DFT results

DFT (r2SCAN) predicts that monoclinic (P21/c) HfO2 with Sc on 6.25% of cation sites and H on 3.12% of anion sites (stress-free, one quasi-random Hf30Sc2O62H2 cell) has a mean static permittivity (at fixed strain) of 17.2, a lowest principal static permittivity (at fixed strain) of 14.5, a middle principal static permittivity (at fixed strain) of 17.9 and a highest principal static permittivity (at fixed strain) of 19.3.
ωB97M-V//r2SCAN+rVV10 gives ZnEt2 adsorbed on GaAs(110), with one OH on each top Ga and one H on each top As (coverage 0.74 per nm², intact) (remark: not checked against measurements; the surface is metastable, as it has a lower form) an adsorption energy (negative if bound) of -0.88 eV.